{"compound": "In4PdNi", "space_group": "P4/mmm", "method": "SevenNet-0 (machine-learned potential)", "K_0 [GPa]": 74}
{"compound": "InCaCsBr2Cl4", "space_group": "C2", "method": "PET-OMat-S (machine-learned potential)", "K_0 [GPa]": 11}
{"compound": "magnesium boron nitride", "space_group": "P63/m", "method": "PET-OMat-S (machine-learned potential)", "K_0 [GPa]": 129}
{"compound": "ScGaCu2S4", "space_group": "I-42m", "method": "DFT-PBEsol", "K_0 [GPa]": 84}